| Crystal | Space group | Theory | Remark | Energy of mixing from Si and Ge in the Fd-3m structure [meV/atom] |
|---|---|---|---|---|
| zinc-blende SiGe | F-43m | PBE0 | doubtful: it includes the strain energy of another functional's geometry | 16.00 |